Calculated properties

compound	space group	case	method	remark	surface energy [J/m²]
plutonium dodecaboride	Fm$\bar{3}$m, no. 225	(001) surface, film thickness 3.7 Å	r2SCAN	doubtful: it includes the strain energy of another functional's geometry	3.9
LiSe$_2$Tb	R$\bar{3}$m, no. 166	(11$\bar{2}$0) surface, film thickness 6.0 Å	r2SCAN	-	0.8
BaO$_6$Sc$_2$Sr$_2$	I4/mmm, no. 139	(101) surface, film thickness 8.0 Å	PBEsol	-	0.7
antifluorite Mg2Ge	Fm-3m	(110) surface, 6.7 Å film	PET-MAD-S 1.6+D3(BJ) (machine-learned potential)	-	1.1
MoRu2Ni	Imm2	(100) surface, 8.1 Å film	r2SCAN+rVV10	doubtful: it includes the strain energy of another functional's geometry	3.2
CGeSi$_6$	R3m, no. 160	(11$\bar{2}$0) surface, film thickness 7.4 Å	PBEsol	-	1.3
HfZr4C4N	I4/mmm	(110) surface, 7.0 Å film	PBEsol	-	1.8
C$_2$Nb$_2$Zr	Immm, no. 71	(100) surface, film thickness 6.4 Å	PBEsol	-	3.4